VRhPt14 [No. 123]
functional: r²SCAN
V_zz(V): -2.23 ×10²¹ V/m²
η of the EFG at V: 0.00
V quadrupolar coupling constant C_Q (absolute value): 2.81 MHz
maximum vanadium nuclear quadrupole resonance (NQR) frequency: 0.602 MHz
V_zz(Rh): 1.00 ×10²¹ V/m²
η of the EFG at Rh: 0.00

RbPa(PO4)2 [No. 147]
functional: r²SCAN
V_zz(Rb): 5.24 ×10²¹ V/m²
η of the EFG at Rb: 0.00
Rb quadrupolar coupling constant C_Q (absolute value): 16.9 MHz
maximum rubidium nuclear quadrupole resonance (NQR) frequency: 8.46 MHz
V_zz(Pa): -19.1 ×10²¹ V/m²
η of the EFG at Pa: 0.00

Sr3Pd7Si2 [No. 166]
functional: r²SCAN
V_zz(Si): -2.62 ×10²¹ V/m²
η of the EFG at Si: 0.00

Cs2Cd3Te4 [No. 72]
functional: r2SCAN+rVV10
V_zz(Cs): 1.35 ×10²¹ V/m²
η of the EFG at Cs: 0.23
Cs quadrupolar coupling constant C_Q (absolute value): 0.112 MHz
maximum cesium nuclear quadrupole resonance (NQR) frequency: 0.024 MHz
V_zz(Te): -13.4 ×10²¹ V/m²
η of the EFG at Te: 0.69

CrMnFe2 [No. 99]
functional: r²SCAN
V_zz(Cr): -0.79 ×10²¹ V/m²
η of the EFG at Cr: 0.00
Cr quadrupolar coupling constant C_Q (absolute value): 2.88 MHz
maximum chromium nuclear quadrupole resonance (NQR) frequency: 1.44 MHz
V_zz(Mn): -0.87 ×10²¹ V/m²
η of the EFG at Mn: 0.00

Ta2RuPd6 [No. 12]
functional: r²SCAN
V_zz(Ta): 2.76 ×10²¹ V/m²
η of the EFG at Ta: 0.63
Ta quadrupolar coupling constant C_Q (absolute value): 212 MHz
maximum tantalum nuclear quadrupole resonance (NQR) frequency: 43.5 MHz
V_zz(Ru): -7.90 ×10²¹ V/m²
η of the EFG at Ru: 0.16

Ra2ZnTeO6 [No. 225]
functional: r²SCAN
V_zz(Ra): 0.00 ×10²¹ V/m²
V_zz(Zn): 0.00 ×10²¹ V/m²
V_zz(Te): 0.00 ×10²¹ V/m²
V_zz(O): 14.0 ×10²¹ V/m²
η of the EFG at O: 0.00
O quadrupolar coupling constant C_Q (absolute value): 8.66 MHz

Au3Sb [No. 62]
functional: r²SCAN
V_zz(Sb): 2.75 ×10²¹ V/m²
η of the EFG at Sb: 0.11
Sb quadrupolar coupling constant C_Q (absolute value): 36.1 MHz
maximum antimony nuclear quadrupole resonance (NQR) frequency: 10.8 MHz